First-principles data

We ran HSE on phosphorus substituting for selenium in a free-standing 2H Janus MoSSe single layer (remark: not checked against measurements) and found that its formation energy when neutral (from black P and solid Se) is 1.61 eV.
When Sn adatom on a free-standing 1T-TiS2 monolayer with a nearest-neighbour S divacancy across the layer, one vacancy in the top and one in the bottom face is calculated with RPBE on r2SCAN+rVV10 geometries (remark: not checked against measurements; the empty opening is metastable), the cross-layer diffusion barrier starting at the landing site is 1.64 eV and the through-sheet diffusion barrier from the deepest site is 1.73 eV.